DFT results

TaN-terminated TaN(0001) (ε-TaN structure) with an Os(0001) overlayer by r2SCAN+rVV10 → work of separation 3.10 J/m², work of adhesion (at most twice the metal's surface energy) 3.10 J/m², contact angle 98.6 degrees, spacing 2.03 Å
CaCo₂O₄ in P2₁/m, #11 by HSE06 hybrid DFT → computed least direct gap 4.17 eV
BN in F-43m, partner: Ag(001) by r2SCAN meta-GGA → work of adhesion to Ag(001) by r2SCAN 0.19 J/m², wetting ratio with Ag(001) by r2SCAN 0.09, energy of the interface with Ag(001) by r2SCAN 3.80 J/m²
CrB(111) contact to AlGaN₂(010) [wurtzite (10-10)] by r2SCAN+rVV10 with HSE06 band edges (remark: this method failed a lab check: a barrier's change between two metals on one substrate) → electron barrier 1.81 eV, hole barrier 2.58 eV
ordered Hf₀.₂₅Zr₀.₇₅Si₂ in Pmm2, #25 by r2SCAN meta-GGA → formation energy -0.63 eV per atom
Be₂HfF₈ in I4₁/acd, #142 by r2SCAN meta-GGA → density 4.32 g/cm³, energy above competing phases 40 meV/atom, cohesive energy 5.63 eV/atom
cubic GaN(110) covered by BeSe(110) by r2SCAN+rVV10 with HSE06 band edges → valence offset (film less substrate) 0.454 eV, conduction offset (film less substrate) 0.786 eV
CuCrO₂(1-102) covered by CaSe(100) by r2SCAN+rVV10 with HSE06 band edges → valence offset (film less substrate) 0.287 eV, conduction offset (film less substrate) -0.127 eV
junction between Ga₀.₁₈₇₅In₀.₈₁₂₅As and In₀.₄₃₇₅Al₀.₃₇₅Ga₀.₁₈₇₅As on a (001) InP substrate by HSE06 with spin–orbit coupling → electron barrier from the first layer into the second 0.502 eV, hole barrier from the first layer into the second 0.276 eV, computed first layer's gap 0.421 eV, computed second layer's gap 1.20 eV
junction between In₀.₆₂₅Ga₀.₃₇₅As₀.₈₇₅P₀.₁₂₅ and Al₀.₆₈₇₅In₀.₃₁₂₅As on a (001) InP substrate by HSE06 with spin–orbit coupling → electron barrier from the first layer into the second 0.802 eV, hole barrier from the first layer into the second 0.248 eV, computed first layer's gap 0.659 eV, computed second layer's gap 1.71 eV
CaO(100) covered by CdTe(100) by r2SCAN+rVV10 with HSE06 band edges → valence offset (film less substrate) 1.49 eV, conduction offset (film less substrate) -2.54 eV
NaI(100) covered by Al(100) by r2SCAN+rVV10 → shortest distance across 3.54 Å, interface dipole 0.269 eV